Calculated properties

a tunnelling model on HSE06 with spin–orbit coupling run on Al_Si in the film at the a-Ti0.50Si0.50/Si interface (sample 6, site 1, neighbors: 2 Ti, 4 Si) finished: log10(contact resistivity in ohm-cm²) = -8.49
r2SCAN (our DFT code, on VASP's structure) run on sample 17 of Si0.5Ge0.5 contacted by amorphous Ti0.50(Si,Ge)0.50 with the Si atom at site 1 of plane 2 (adjacent to 2 Ge and 2 Si) replaced by C finished: segregation energy ΔE_seg vs. bulk = -0.2 eV, electron barrier height shift = 0.007 eV
HSE06 (VASP, unrelaxed, k points: 2) run on Si0.5Ge0.5 contacted by amorphous Ti0.50(Si,Ge)0.50 (sample 4) with Ga in place of Ge at site 3 of plane 5 (neighboring atoms: 1 Ge, 3 Si) finished: segregation energy ΔE_seg vs. bulk = -0.44 eV, electron barrier height shift = 0.914 eV
r2SCAN run on Ru (10-11) grain boundary with substitutional O at the tight site finished: segregation energy per point defect = -1.46 eV, interfacial energy of the grain boundary = -1.20 J/m^2, excess volume = 0.660 angstrom
r2SCAN run on P-doped a-Ti0.50(Si,Ge)0.50/Si0.5Ge0.5 junction (dopant in place of Ge at film site 3, adjacent to 5 Ti and 2 Ge, sample 3) finished: volume expansion caused by the dopant = 4.34 Å^3, residual ΔE after dopant removal = -0.00049 eV, magnitude of the residual volume change after removing the dopant = 2.2 Å^3
HSE06 with spin–orbit coupling run on As for Si in the film (site 8, with 7 Ti and 1 Si as neighbours) at a contact of amorphous Ti0.50Si0.50 on Si, sample 1 finished: segregation energy ΔE_seg vs. bulk = -1.24 eV, electron barrier height shift = -0.015 eV
HSE06 (our DFT code, unrelaxed) run on Sb-doped a-Ti0.50(Si,Ge)0.50/Si0.5Ge0.5 contact (wide sample 4, dopant on Si site 5 in plane 1, with 4 Ti and 2 Si nearest neighbours) finished: segregation energy ΔE_seg vs. bulk = -0.83 eV, electron barrier height shift = -0.047 eV
HSE06 (VASP, on relaxed structures, arrangements: 3) run on O–Si(IV)–O diffusion step for germanium at the model D interface between Si(110) and SiO2 (around site 20, with Si–O–Si angles of 140° and 144°) finished: formation energy with the atom's chemical potential taken in crystalline Si = 4.64 eV
r2SCAN (CP2K, on a learned potential's structure, mesh ang: 28, transmission mesh ang: 130) run on a Σ17(410) grain boundary in Cu with its roomy atom taken out finished: RA product = 0.264 fΩ m²
LDA (SIESTA, on a learned potential's structure, basis: double-ζ polarised, mesh ang: 28, transmission mesh ang: 130) run on a Σ11(113) grain boundary in Rh with B in hole 1 finished: RA product = 0.351 fΩ m²
HSE06 (VASP, free layers: 2, k points: 12, layers: 4) run on oxygen adsorbed on Co(0001) strained by +3% finished: oxygen adsorption energy (θ = 1/4 ML) = -1.92 eV, work-function change Δφ at 1/4 monolayer = 0.96 eV
the mean of r2SCAN and BEEF-vdW run on O adsorbed on monolayer Ti on Ir/Pd(111) under +1.4% strain finished: oxygen adsorption energy (θ = 1/4 ML) = -6.67 eV, ΔE_swap of the top two layers with O adsorbed = 1.2 eV/atom
CCSD(T) at the basis limit run on HF + Si3O3 ring reaction (H-terminated ring, H2Si site) finished: activation energy barrier = 0.807 eV, energy change of the reaction = -0.545 eV
HSE06 (VASP, on relaxed structures, arrangements: 3) run on oxygen jump via O-Si(IV)-O around site 32 (Si-O-Si angles of 120° and 133°) in model E of amorphous SiO2 finished: net energy change on hopping = 0.480 eV
HSE06 (VASP, on relaxed structures, arrangements: 3, test path: True) run on Li hopping along O-Si⁴⁺-O at a Si(001)/SiO2 interface, model A (around 30: Si-O-Si 161° and 154°) with charge +1 finished: energy barrier for the hop = 0.93 eV
HSE06 with spin–orbit coupling run on aluminum incorporated on the silicon site surrounded by 1 Ti, 2 Ge and 2 Si (plane 2, site 2) in sample 2 of Si0.5Ge0.5 contacted with amorphous Ti0.50(Si,Ge)0.50 finished: segregation energy ΔE_seg vs. bulk = -1.16 eV, electron barrier height shift = 0.164 eV
HSE06 with spin–orbit coupling run on Ga-doped a-Ti0.33Si0.67/Si contact (sample 4, dopant on Si site 2 in plane 2, with 4 Si neighbors) finished: segregation energy ΔE_seg vs. bulk = -0.69 eV, electron barrier height shift = 0.470 eV
HSE06 (CP2K, on relaxed structures, arrangements: 3) run on Si migration along the Si⁰-Si²⁺-O path at the Si(110)/SiO2 interface (model H, entry 9, Si-Si bond length 2.36 Å, Si-O-Si bond angle 122°) finished: formation energy with the atom's chemical potential taken in crystalline Si = 2.92 eV
CCSD(T) at the basis limit run on Si(NH2)(SiH3) insertion into H3Si-OH finished: well depth of the reactant complex = 11.22 kJ mol⁻¹, energy barrier of the insertion reaction = 13.20 kJ mol⁻¹, ΔrE = -162.74 kJ mol⁻¹
the mean of r2SCAN and BEEF-vdW run on O adsorbed on monolayer Pd on Tc(0001) finished: oxygen adsorption energy (θ = 1/4 ML) = -0.84 eV, E_ads(O) from 1/4 to 1/2 ML = 0.1 eV, energy of adsorption of additional oxygen from 1/2 up to 1 monolayer coverage = 1.26 eV, ΔE_swap of the top two layers with O adsorbed = -0.62 eV/atom
ωB97M-V (PySCF) run on H2FSi-OCH3 finished: reaction energy with atomic fluorine = -1.699 eV
r2SCAN (VASP, unrelaxed) run on Ga-doped a-Ni0.50Si0.50/Si contact (sample 4, dopant on Si site 3 in plane 3, with 4 Si neighbors) finished: segregation energy ΔE_seg vs. bulk = -0.16 eV, electron barrier height shift = 0.380 eV
RPA (GPAW, free layers: 2, layers: 4) run on oxygen on a monolayer of Os on Ru on Os(0001) finished: energy of adsorption of additional oxygen from 1/2 up to 1 monolayer coverage = -1.64 eV
r2SCAN (our DFT code, on VASP's structure, cells: 2, spin orbit: False) run on sample 4 of Si0.5Ge0.5 contacted by amorphous Ti0.33(Si,Ge)0.67 with the Si atom at site 1 of plane 2 (adjacent to 1 Ge and 3 Si) replaced by In finished: segregation energy ΔE_seg vs. bulk = -1.03 eV, electron barrier height shift = 0.219 eV